At the r2SCAN meta-GGA level, an extra Pd atom in amorphous Ta75Si25 (relaxed from the largest voids, mean over sites) (remark: a learned potential made the glass) shows a Bader charge of Pd (at rest) of -1.32 e, a Bader volume of Pd (at rest) of 18.0 Å³, a magnetic moment of Pd (at rest) of 0 μB and a distance from Pd to its nearest atom (at rest) of 2.40 Å. At the r2SCAN meta-GGA level, an Pd atom dissolved interstitially in amorphous MoN (relaxed from the largest voids, mean over sites) (remark: a learned potential made the glass) shows a Bader charge of Pd (at rest) of 0.03 e, a Bader volume of Pd (at rest) of 15.7 Å³, a magnetic moment of Pd (at rest) of 0 μB and a distance from Pd to its nearest atom (at rest) of 2.12 Å.